Calculated properties

At the r²SCAN level, orthorhombic Zr₂Ir [Pnma] shows a shear modulus of 41 GPa and a Young's modulus of 112 GPa. At the r²SCAN level, orthorhombic Na₂CuP [Cmcm] shows an electronic contribution to the dielectric constant from r2SCAN of 8.77.